Computed values

[r²SCAN] NiTi2O5 (Cmcm), (001) surface, 14.8 Å film: largest single-site spin moment (m_max) = 1.653 Bohr magnetons
[r²SCAN+D3(BJ)] ordered In0.2Ga0.8As0.4Sb0.6 (I-4m2), Te replacing Sb (TeSb) (next to 4 Ga), 1 out of 15 (remark: doubtful): substitution energy = 0.01 eV
[LDA] Bi2AgO3F(010) (P21/m), film 3.5 angstroms in thickness: computed energy band gap = 2.54 eV
[r²SCAN] Ag5Cu4 (P31m): unit-cell parameter a = 4.835 Å, lattice constant c = 6.607 Å, mass per unit volume = 9.849 g/cm3, ⟨dNN⟩ = 2.621 Å, min. internuclear distance = 2.565 Å
[HSE06] Co2Y3(10-10) (P-3m1), film 11.9 angstroms in thickness: E_vac − EF = 3.22 eV
[r²SCAN+D3(BJ)] ordered PtSe1.4Te0.6 (Cm), 2D form, layer count 2 (remark: doubtful): electron affinity = 5.14 eV
[MACE-MPA-0 (machine-learned potential)] WTaSe3Te (Imm2), neutral W-site vacancy (VW), 24-atom host supercell, chemical potentials taken from the elemental phases (remark: doubtful: it includes the strain energy of another functional's geometry): defect formation enthalpy ΔHf = 2.21 eV
[HISS] AlV7 (R-3m), Ga replacing Al (Ga_Al), 1 out of 4 (remark: doubtful: the cell isn't fully relaxed): DOS within ~0.4 eV of EF = 0.645 states/eV per atom
[r²SCAN+rVV10] Al3Ag7Ca2 (P2/m), neutral Ca antisite on the Ag site (CaAg) (site 2 of 5), 24-atom host supercell, chemical potentials taken from the elemental phases (remark: doubtful: it includes the strain energy of another functional's geometry): defect formation enthalpy ΔHf = 0.39 eV
[GGA-PBEsol] MgZn2O3 (P3m1), Ag substituting for Zn (site 4 of 4), 1 in 16: net spin magnetisation per cell = 0.999 Bohr magnetons, largest single-site spin moment (m_max) = 0.265 Bohr magnetons
[HSE06] Zn3Mg3S5Se (P1): cell volume per atom = 21.8 Å3/atom
[MS-PBEl] Hf5AlSn2 (C2/c), neutral Al vacancy, 32-atom cell: DOS within ~0.4 eV of EF = 0.935 states/eV per atom
[GGA-PBEsol] SrMnSn (P4/nmm), neutral Sr vacancy, 24-atom cell, from the pure elements: defect formation enthalpy ΔHf = 2.70 eV
[r²SCAN] Fe6Co5Ni, (10-10) film, about 10 Å thick ({211} on the underlying cubic axes), with Pt for the outermost Fe: magnetization M = 2.05 Bohr magnetons per atom
[r²SCAN] Ta2VFe3 (R-3m), neutral Ta-on-V antisite, 24-atom cell (remark: doubtful): DOS within ~0.4 eV of EF = 0.811 states/eV per atom, degree of spin polarisation around EF = 14.30 %, net spin magnetisation per cell = 22.2 Bohr magnetons, largest single-site spin moment (m_max) = 2.289 Bohr magnetons
[MEAM (force field)] PtNi2 (I41/amd), (001) surface, 16.5 Å film: surface energy per unit area = 2.15 J/m²
[HISS] HfTiSi (P31m): DOS within ~0.4 eV of EF = 0.373 states/eV per atom
[rMS-RPBEl] BaYAuTe3 (Cmcm): effective mass of electrons = 0.82 m_e
[HSEsol] InAgMg2S4 (Cm): computed energy band gap = 1.63 eV
[r²SCAN+rVV10] InRh8(100) (I4/mmm), film 8.1 angstroms in thickness: E_vac − EF = 4.39 eV
[r²SCAN+D3(BJ)] Hf2TaSe6 (C2/m): DOS within ~0.2 eV of EF = 0.309 states/eV per atom
[HSE06+D3(BJ)] Mo3WTaS10 (Cm): DOS within ~0.4 eV of EF = 0.167 states/eV per atom
[LDA] Co3Ge2(10-11) (R-3m), film 4.2 angstroms in thickness: DOS within ~0.2 eV of EF = 1.115 states/eV per atom, degree of spin polarisation around EF = -46.96 %, largest single-site spin moment (m_max) = 1.590 Bohr magnetons
[r²SCAN] Pt3SrSi2 (P63/mmc), Co replacing Pt (CoPt) (7-fold site), 1 out of 18 (remark: doubtful): DOS within ~0.4 eV of EF = 0.422 states/eV per atom
[HSE06] Mn3Pd7 (C2/m), (100) surface, 20.3 Å film (remark: not the ground state; doubtful: it includes the strain energy of another functional's geometry): surface energy per unit area = 1.47 J/m²
[SCAN] ordered Si0.5Ge0.5 (Imm2), neutral Si-site vacancy (VSi) (site 5 of 5), periodic cell with 32 atoms: computed highest occupied to lowest unoccupied eigenvalue gap = 0.000 eV
[LDA] W3Ta5 (P4/mmm), Pb replacing Ta (PbTa) (site 3 of 3), 1 out of 20: DOS within ~0.4 eV of EF = 0.857 states/eV per atom
[GGA-PBEsol] Ni6Y2B(111) (Fm-3m), film 17.8 angstroms in thickness: surface energy per unit area = 1.46 J/m²
[SCAN0] Zr6CI12 (R-3) (remark: doubtful): computed widest band gap in the vicinity of the Fermi level = 1.493 eV
[r²SCAN+rVV10] AlCrSe3 (P21/m), 2D form, layer count 2: valence band maximum below the vacuum level = 5.97 eV
[mBEEF] Zn3HfMg2(101) (P4/mmm), film 12.0 angstroms in thickness: E_vac − EF = 4.11 eV
[vdW-DF2] ordered Cs0.75Rb0.25Br (Cmmm), Se replacing Br (SeBr) (next to 5 Cs and 1 Rb), 1 out of 16 (remark: doubtful: differences from other cells or methods may come from unequal k-meshes, smearings or other settings): largest single-site spin moment (m_max) = 0.487 Bohr magnetons